ordered GaSb₀.₅P₀.₅ (space group P-4m2) was studied in SCAN, where its calculated band gap equals 0.30 eV.
The (001) surface of ε-FeSi (space group P213) (8.8 Å film) was studied in LAK (remark: doubtful), where its calculated band gap equals 0.00 eV. In the lab, bulk FeSi (B20, P213) shows a band gap of 0.06 eV (approximate value).
The (001) surface plane of ZnTa₂O₆ (zinc tantalate) (space group C2) (17.5 Å film) was studied in HSE06@PBE, where its calculated band gap equals 5.63 eV. Experimentally, bulk ZnTa2O6 (Pbcn) has a band gap of 4.36 eV.
wurtzite GaN (space group P63mc) was studied in HSE06@PBE, where its calculated band gap equals 3.21 eV. In experiments on it, the band gap is 3.4 eV (hexagonal).
The (10-10) surface of wurtzite HgS (space group P63mc) (7.2 Å film) was studied in r2SCAN+D4, where its calculated band gap equals 0.91 eV. In the lab, bulk HgS (α (trigonal)) shows a band gap of 2.0 eV.
the AlGa₂P₂As(11-20) surface (space group P3m1) (7.9 Å film) was studied in PBEsol+D3, where its calculated band gap equals 1.20 eV.
Within r²SCAN, ZrHfGe₂Si₂ (space group F222) is found to have a calculated band gap of 0.00 eV.
Within DFT-LDA, GaBP2 (space group R3m) is found to have a calculated band gap of 0.40 eV.
the ZrTi₂CN₂(110) surface (space group I4mm) (6.6 Å film) was studied in GGA-PBEsol, where its calculated band gap equals 0.00 eV.
Within PW91, a (010)-oriented slab of NbTiO₄ (about 10 Å thick ({110} on the underlying tetragonal axes)) is found to have a calculated band gap of 0.00 eV.
Within HSE06@PBE, the ordered Ga₀.₅Al₀.₅N(010) surface (space group Cm) (6.3 Å film) is found to have a calculated band gap of 3.60 eV.
Within GW (G0W0 from PBE), Ca2TeSe (space group P4/mmm) is found to have a calculated band gap of 2.98 eV.